With HSE06, we obtain for rhombohedral Ge₃C [R-3m, No. 166] an electronic DOS in a window of about ±0.2 eV centered on the Fermi energy of 0.059 states/eV per atom.
With r2SCAN, we obtain for the (100) surface of monoclinic Ba₂Cu₄Zn₅ [C2/m, No. 12] (5.1 Å thick layer) an electronic DOS in a window of about ±0.2 eV centered on the Fermi energy of 0.574 states/eV per atom.